DFT results

At the PBEsol level, Gd_{Pb} in scrutinyite (PbO2) (1 in 8) shows a total spin moment ms of the cell of 6 μB and a largest on-site spin moment of 6.757 μB.

At the SOGGA level, V_{Ti}⁰ (next to 7 Co, 1 Ta and 6 Ti) in intermetallic Ti6TaCo5 (Immm) (24-atom cell) (remark: doubtful) shows a total spin moment ms of the cell of 2.324 μB.

According to r²SCAN+rVV10, Ta_{Cr} (site 3 of 3) in barium chromium oxide (Ba5Cr5O14) (P-3m1) (1 in 5) (remark: not the ground state) has a total spin moment ms of the cell of 11 μB and a largest on-site spin moment of 2.527 μB.

According to BEEF-vdW, a neutral Na interstitial in Na2Ga2GeS6 (Fdd2) (44-atom cell) has a total spin moment ms of the cell of 1 μB and a largest on-site spin moment of 0.190 μB.

At the r²SCAN level, Cr substituting for Al in AgAlTe2 (I-42d) (1 in 10) shows a total spin moment ms of the cell of 3 μB and a largest on-site spin moment of 3.534 μB.

At the PBEsol level, Sb_{Se} in wurtzite ZnSe (P63mc) (1 in 18) (remark: doubtful) shows a total spin moment ms of the cell of 0.500 μB and a largest on-site spin moment of 0.099 μB.

At the r²SCAN level, Co_{Mn} in α-PbO2-type MnF2 (1 in 8) shows a total spin moment ms of the cell of 2 μB and a largest on-site spin moment of 4.388 μB.

According to PBEsol, Fe substituting for Pt in a sheet of PtS2 (25% Fe) has a total spin moment ms of the cell of 2 μB and a largest on-site spin moment of 1.771 μB.